Computed values

We ran RPBE//rev-vdW-DF2 on HI adsorbed on Al-terminated Al$_3$Ti(110) precovered with 6.4 I per nm² (lateral cell area: 1.4 nm²) (remark: the same calculation in rev-vdW-DF2 missed its lab check on clean surfaces; an adsorbed state may be short-lived; the layer has a lower arrangement that the search missed) and found that its coverage-induced change in adsorption energy from the clean surface (positive if weaker) is 0.03 eV.